Calculated properties

* HfTi3C2 (space group P-3m1): HSE06 average DOS within approximately ±0.4 eV of the Fermi level 0.536 states/eV per atom
* TaPt3Se6Te2 (space group No. 156), point defect Ga_Pt (site 1 of 3), site fraction 1/9: HSE06+D3(BJ) average DOS within approximately ±0.4 eV of the Fermi level 0.248 states/eV per atom
* La2Ni3PtGe4 (space group No. 115): r²SCAN+rVV10 average DOS within approximately ±0.4 eV of the Fermi level 0.577 states/eV per atom
* Cu3AsS4 (space group No. 215): TPSS (remark: doubtful: the average over energy may be far from the value at the Fermi level itself, and can even change the other way) average DOS within approximately ±0.4 eV of the Fermi level 0.366 states/eV per atom
* In3S4 (space group No. 141), point defect Fe_In (4-fold site), site fraction 1/12: PBEsol average DOS within approximately ±0.4 eV of the Fermi level 0.305 states/eV per atom, electron spin polarization in an energy window around EF -36.00 %, net spin magnetisation per cell 2.575 μB, maximum spin magnetic moment on a single atom 2.683 μB
* MoRuIr6Co4 (space group No. 2): vdW-DF-cx average DOS within approximately ±0.4 eV of the Fermi level 1.174 states/eV per atom, electron spin polarization in an energy window around EF -7.27 %, maximum spin magnetic moment on a single atom 0.706 μB
* NiCu4Ag2Zn (space group P4/mmm): r2SCAN average DOS within approximately ±0.4 eV of the Fermi level 0.349 states/eV per atom, NiCu6Zn–NiAg6Zn mixing energy (P4/mmm endmembers as reference) 66.72 meV per atom
* CoPdNi6 (space group No. 65): SOGGA average DOS within approximately ±0.4 eV of the Fermi level 1.421 states/eV per atom, electron spin polarization in an energy window around EF -66.90 %, maximum spin magnetic moment on a single atom 1.819 μB
* TaNb2Ge6 (space group No. 21), point defect Bi_Ge (next to 5 Ge, 2 Nb and 3 Ta), dopant: Bi, 4.17%: PBEsol average DOS within approximately ±0.4 eV of the Fermi level 0.357 states/eV per atom
* La6IrCoPt2 (space group No. 146), point defect Y_La (site 2 of 2), site fraction 1/24: r2SCAN average DOS within approximately ±0.4 eV of the Fermi level 0.759 states/eV per atom
* Ni4PdSn (space group P-1): r2SCAN average DOS within approximately ±0.4 eV of the Fermi level 1.350 states/eV per atom
* Sr2Ni9Ga (space group No. 65), point defect Cd_Ga, site fraction 1/4: vdW-DF2 average DOS within approximately ±0.4 eV of the Fermi level 1.272 states/eV per atom, electron spin polarization in an energy window around EF -15.45 %, net spin magnetisation per cell 5.439 μB, maximum spin magnetic moment on a single atom 0.287 μB
* Ag2Cu (space group No. 164), point defect Au_Ag (site 2 of 3), site fraction 1/24: HSE06 average DOS within approximately ±0.4 eV of the Fermi level 0.229 states/eV per atom
* CaMg2Ir (space group No. 63), point defect Pb_Mg, site fraction 1/16: optB88-vdW average DOS within approximately ±0.4 eV of the Fermi level 0.463 states/eV per atom
* Co5NiS8 (space group No. 216): rev-vdW-DF2 average DOS within approximately ±0.4 eV of the Fermi level 0.650 states/eV per atom
* AuBiOS (space group No. 67), point defect H_i×, supercell size: 32 atoms: r2SCAN average DOS within approximately ±0.4 eV of the Fermi level 0.089 states/eV per atom
* Ba2Pt6BSb (space group R-3m): r²SCAN+SOC average DOS within approximately ±0.4 eV of the Fermi level 0.425 states/eV per atom
* MAB phase Mo2AlB2: PBEsol average DOS within approximately ±0.4 eV of the Fermi level 0.432 states/eV per atom
* Ti5Ta2Nb (space group No. 42): MS-PBEl average DOS within approximately ±0.4 eV of the Fermi level 1.321 states/eV per atom
* Sr2Ir3PtGa4 (space group P-4m2), Li substituting for Ga (site 1 of 3), 1 in 16: r2SCAN average DOS within approximately ±0.4 eV of the Fermi level 0.341 states/eV per atom
* IrCoRhAl4 (space group No. 38): optB88-vdW average DOS within approximately ±0.4 eV of the Fermi level 0.420 states/eV per atom
* ScAu4 (space group No. 12): PBEsol (remark: doubtful: the average over energy may be far from the value at the Fermi level itself, and can even change the other way) average DOS within approximately ±0.4 eV of the Fermi level 0.269 states/eV per atom
* ordered TaSe1.75S0.25 (space group No. 6): vdW-DF-cx (remark: doubtful: the cells may differ in a second way, such as a distortion that only some of them made, so their differences needn't come from the stated change) average DOS within approximately ±0.4 eV of the Fermi level 0.543 states/eV per atom
* Ti3Rh4Pd (space group No. 123): PBEsol (remark: doubtful: the average over energy may be far from the value at the Fermi level itself, and can even change the other way) average DOS within approximately ±0.4 eV of the Fermi level 0.650 states/eV per atom
* Mg4Pd5Bi4 (space group No. 160), point defect V_Bi× (site 4 of 4), supercell size: 52 atoms: r2SCAN average DOS within approximately ±0.4 eV of the Fermi level 0.343 states/eV per atom
* Lu3ScNb4Si4 (space group No. 107): HSE06 average DOS within approximately ±0.4 eV of the Fermi level 0.629 states/eV per atom
* YAlGe (space group No. 139), point defect La_Y, site fraction 1/10: r²SCAN+SOC average DOS within approximately ±0.4 eV of the Fermi level 0.404 states/eV per atom
* Rh2ZnSn4 (space group R-3m), Cu substituting for Zn, 1 in 4: HSEsol average DOS within approximately ±0.4 eV of the Fermi level 0.319 states/eV per atom
* Ir2CoGa4 (space group No. 166), point defect Co_Ga× (13-fold site), supercell size: 28 atoms: PBEsol average DOS within approximately ±0.4 eV of the Fermi level 0.668 states/eV per atom, electron spin polarization in an energy window around EF -24.71 %, net spin magnetisation per cell 3.451 μB, maximum spin magnetic moment on a single atom 1.562 μB
* Pd3InSn2 (space group No. 12), point defect Ga_In, site fraction 1/6: PBEsol average DOS within approximately ±0.4 eV of the Fermi level 0.434 states/eV per atom
* Nb3CN2 (space group No. 187), point defect V_C×, supercell size: 48 atoms: r²SCAN+SOC average DOS within approximately ±0.4 eV of the Fermi level 0.364 states/eV per atom
* CaRhAl5 (space group No. 123), point defect Na_Ca, site fraction 1/4: WC (remark: doubtful) average DOS within approximately ±0.4 eV of the Fermi level 0.368 states/eV per atom